Simulation summary

When Ga3BP4 [P-4m2] is calculated with MS0, the electron effective mass is 0.39 m_0.
When MgCdPtO4 [Imma] is calculated with DFT-r2SCAN, the electron effective mass is 0.46 m_0.
When CuAl3As2Se2 [P-4m2] is calculated with DFT-PBEsol, the electron effective mass is 0.12 m_0.
We ran DFT-r2SCAN on Cu2CdSiSeTe3 [Cm] (remark: doubtful) and found that its electron effective mass is 0.10 m_0.
When GeGaSbSe [P3m1] is calculated with r²SCAN+rVV10, the electron effective mass is 0.18 m_0.
We ran DFT-PBEsol on ScTaN2O [Ima2] and found that its electron effective mass is 0.46 m_0.
We ran DFT (LDA) on Au2SnSSe2 [Cmc21] and found that its electron effective mass is 0.41 m_0.
When Mo2SSe2Te [Pm] is calculated with DFT-r2SCAN (remark: doubtful), the electron effective mass is 0.65 m_0.
We ran HLE17 on CdZn3S3Se [Pmm2] and found that its electron effective mass is 0.21 m_0.
When Ca2Zn3O5 [R3m] is calculated with rVV10, the electron effective mass is 0.23 m_0.
We ran PBEsol+D3 on CsRbPb2I6 [Pmn21] and found that its electron effective mass is 0.49 m_0.
When KN3 [R-3m] is calculated with mBJ, the electron effective mass is 1.80 m_0.
We ran TASK on Ba2Al3InO8 [P3] and found that its electron effective mass is 0.62 m_0.
When SnGeS2 [Cm] is calculated with DFT-r2SCAN (remark: doubtful: it relaxed to a cell whose proportions differ from the given one's by over 8%), the electron effective mass is 0.25 m_0.
When CsRbNa2Zr2O6 [Amm2] is calculated with DFT-r2SCAN, the electron effective mass is 0.56 m_0.
We ran DFT-PBEsol on Sr4PBiO [I4mm] and found that its electron effective mass is 0.23 m_0.